Calculated properties

Task: estimate the DFT-PBEsol result for LiAlTe2 in I-42d.
Answer: static dielectric constant κ 8.4